Simulation summary

amorphous InGaZnO4 with a surface OH density of 6.9 nm⁻², surface O atom (bonded to H and Zn, and to Si of the adsorbate; donating an H bond to O; 0.8 Å below the adsorbate-free surface's top heavy atom; one of 2 alike) beside intact adsorbed Si2Cl6, coverage 0.86 per nm² by r2SCAN on r2SCAN+rVV10 geometries (remark: one small patch, and a learned potential made the glass; the surface is metastable, as it has a lower form; at best metastable, as a reacted form is lower; a bond of the surface opens) -> ground-state q_Bader(O) -1.44 e, net Bader charge of the core-ionized oxygen atom, core-hole charge included -0.98 e, max–min spread in initial-state O 1s chemical shifts among like atoms 0.05 eV
a-HfO2 with F coverage of 6.7 nm⁻², surface O atom (bonded to Hf, and to Mo of the adsorbate; 2.2 Å below the adsorbate-free surface's top heavy atom) beside reacted MoO2Cl2 (split into ClMoO2 (on Hf and O) and Cl (on Hf)), coverage 0.84 per nm² by r2SCAN on r2SCAN+rVV10 geometries (remark: one small patch, and a learned potential made the glass; the surface is metastable, as it has a lower form; other products may be lower) -> ground-state q_Bader(O) -0.98 e, net Bader charge of the core-ionized oxygen atom, core-hole charge included -0.64 e
alpha-quartz SiO2, complex formed by a F atom occupying an O lattice site and a Zr atom occupying a Si lattice site, charge +1 by r2SCAN -> Bader charge of one O atom 1.8 Å from the defect center -1.41 e, average Bader charge of 2 O atoms 1.9 Å from the defect center -1.40 e, Bader charge of one Si atom 3.0 Å from the defect center 3.24 e, average Bader charge of 2 Si atoms 3.3 Å from the defect center 3.21 e, Bader charge of one O atom 3.4 Å from the defect center -1.61 e, average Bader charge of 2 O atoms 3.7 Å from the defect center -1.61 e
bare α-Al2O3 (0001) substrate, surface O atom (bonded to 5 Al; 2.1 Å below the adsorbate-free surface's top heavy atom; one of 3 alike) beside reacted SiCl4 (split into Cl3Si (on Al and O) and Cl (on Al)), coverage 0.73 per nm² by r2SCAN on r2SCAN+rVV10 geometries (remark: other products may be lower) -> ground-state q_Bader(O) -1.70 e, net Bader charge of the core-ionized oxygen atom, core-hole charge included -0.99 e, max–min spread in initial-state O 1s chemical shifts among like atoms 0.33 eV
hydroxylated m-ZrO2(-111) at a bridging OH coverage of 4.5 nm⁻², surface O atom (bonded to H and Zr, and to C of the adsorbate; 0.7 Å above the adsorbate-free surface's top heavy atom) beside intact adsorbed acetylacetone (enol), coverage 0.75 per nm² by r2SCAN on r2SCAN+rVV10 geometries (remark: at best metastable, as a reacted form is lower; a bond of the surface opens) -> ground-state q_Bader(O) -1.23 e, net Bader charge of the core-ionized oxygen atom, core-hole charge included -0.97 e
ZnO, Sb atom occupying a Zn lattice site, charge +1, atom: O with 1 Sb at 2.04 Å and 3 Zn at 2.08 to 2.09 Å, 2.0 Å from the defect by r2SCAN -> O Bader charge q (ground state) -1.28 e, O Bader charge variation ΔQ with respect to the perfect lattice -0.01 e
anatase (TiO2), complex formed by an O vacancy and H at an interstitial site, charge +1 by r2SCAN (remark: the H fills the vacancy) -> average Bader charge of 2 O atoms 3.7 Å from the defect center -1.16 e, average Bader charge of 2 O atoms 3.8 Å from the defect center -1.15 e, Bader charge of one O atom 4.0 Å from the defect center -1.15 e, average Bader charge of 2 Ti atoms 4.3 Å from the defect center 2.33 e
NbAl3 [I4/mmm], O migration by the interstitial mechanism, at the highest saddle for diffusion in three dimensions, O next to 3 Al and 2 Nb by r2SCAN -> QTAIM atomic charge q(O) -1.70 e, O Bader volume 10.9 Å³
TaLiO3 [R3c, no. 161], LiNbO3-type structure by r2SCAN -> Bader charge of O (on the site beside 2 Ta and 2 Li) -1.30 e, Bader charge of Li (on the site beside 6 O) 0.91 e, Bader charge of Ta (on the site beside 6 O) 2.98 e
Co [Fm-3m, no. 225], vacancy-trapped oxygen, ferromagnetic, O next to 5 Co by RPBE -> QTAIM atomic charge q(O) -1.04 e, O Bader volume 9.1 Å³, local magnetic moment on O 0.19 Bohr magnetons, net magnetic moment change vs. the perfect lattice -1.4 Bohr magnetons